With HSE06 ΔSCF on r2SCAN+rVV10 geometries, we obtain for a surface Zr atom (bonded to 6 O, and to O of the adsorbate; 1.8 Å below the adsorbate-free surface's top heavy atom) beside the adsorbed product of the step O-Zr(C5H5)(NMe2)2* + O3 → O-Zr(C5H5)(NMe2)(NMeCH2-OOOH)* (earlier: ZrCp(NMe2)3 binds at O-H and loses NMe2 as HNMe2) on ($\bar{1}$11)-oriented monoclinic ZrO$_{2}$ after surface hydroxylation (4.5 × 10¹⁴ OH/cm² in bridging sites) (adsorbate coverage of 0.75 per nm²) (remark: its lab check passed, but had no case like this; the product may have lower forms; less sure for a transition metal in a compound) a Zr 3d5/2 core-level shift with respect to the substrate line of 0.27 eV.